With PBEsol, we obtain for TiTaW2Mo4 (No. 166) a lowest q = 0 optical phonon frequency ν_opt (minus sign if imaginary) of 126.9 1/cm, a phonon resistivity ρph perpendicular to c at T = 300 K of 5.089 micro-ohm cm, a c-axis ρe-ph at 300 K of 4.927 micro-ohm cm, an electron-phonon coupling constant λ of 0.248 and an electron mean free path at 300 K of 15.67 nm.
With BEEF-vdW, we obtain for Ca2Ga2S5 (No. 164) a lowest q = 0 optical phonon frequency ν_opt (minus sign if imaginary) of 35.05 1/cm.
Calculations on LaSc2Ga2 (I4/mmm) with PBEsol yield a lowest q = 0 optical phonon frequency ν_opt (minus sign if imaginary) of 107.2 1/cm, a phonon resistivity ρph perpendicular to c at T = 300 K of 63.91 micro-ohm cm, a c-axis ρe-ph at 300 K of 30.66 micro-ohm cm, an electron-phonon coupling constant λ of 0.305 and an electron mean free path at 300 K of 4.449 nm.
Calculations on KGeNO (No. 59) with MACE-MPA-0 (machine-learned potential) yield a lowest q = 0 optical phonon frequency ν_opt (minus sign if imaginary) of -423.2 1/cm.